First-principles data

crystal; symmetry; method; remark; energy of formation [eV/atom]; experiment
NbMo2WSe8; Pmm2, #25; r²SCAN+D3(BJ); -; -0.77; -
Si3C2Ge; Imm2; RPBE+D3; doubtful: it includes the strain energy of another functional's geometry; 0.13; -
Ta2O5; Cmmm, #65; LAK; doubtful: it includes the strain energy of another functional's geometry; -3.21; Ta2O5 (phase not stated): formation enthalpy -2100 kJ/mol (298 K)
Mo3Fe2CoB3; Amm2, #38; PBEsol; -; -0.43; -